{"compound": "Rb2PbPdF6", "space_group": "Fm-3m, No. 225", "method": "hybrid DFT (HSE06)", "calculated VBM–CBM gap [eV]": 3.19}
{"compound": "CaZr3Rh4", "space_group": "R-3m, No. 166", "method": "DFT (r2SCAN)", "atomic volume [A^3/atom]": 18.3}
{"compound": "NbAuZnAl", "space_group": "Pmmm, No. 47", "method": "DFT (r2SCAN)", "average Bader volume of Nb [Å^3]": 16.3, "average Bader volume of Au [Å^3]": 23.1, "average Bader volume of Zn [Å^3]": 13.6, "average Bader volume of Al [Å^3]": 10.8}
{"compound": "Cs2SnI3Cl", "space_group": "Immm, No. 71", "method": "r2SCAN+rVV10 shifted to the HSE06 gap", "n(0)": 2.22, "high-frequency relative permittivity": 4.94, "optical constant n at 589 nm": 2.24, "optical anisotropy Δn in the long-wavelength limit": 0.516, "optical birefringence at 589 nm": 0.326, "direct absorption onset at α = 1 μm⁻¹ [eV]": 1.37}
{"compound": "W2Fe3Co", "space_group": "P63/mmc, No. 194", "method": "DFT (r2SCAN)", "atomic volume [A^3/atom]": 12.7}
{"compound": "Ta2Rh9Zn", "space_group": "P4/mmm, No. 123", "method": "DFT (r2SCAN)", "⟨q_Bader⟩(Ta) [e]": 1.62, "⟨q_Bader⟩(Rh) [e]": -0.41, "⟨q_Bader⟩(Zn) [e]": 0.49}
{"compound": "Mg2Rh2Zn3", "space_group": "C2/m, No. 12", "method": "DFT (r2SCAN)", "unscreened Drude plasma energy [eV]": 4.36, "minimum unscreened plasma energy over polarizations [eV]": 3.74, "first (lowest) plasmon energy [eV]": 13.14, "LSPR quality factor −ε′/ε″ (λ = 633 nm)": 0.25, "total solar absorptance of an opaque surface [%]": 42, "light transmittance τv of a 10 nm layer [%]": 31}
{"compound": "ZnV3O8", "space_group": "Iba2, No. 45", "method": "r2SCAN+U", "hole effective mass along c [m_e]": 4.4}